Calculated properties

We ran DFT-r2SCAN on Ag3 Y1 (space group Pm-3n) and found that its E_form is -0.23 eV/atom.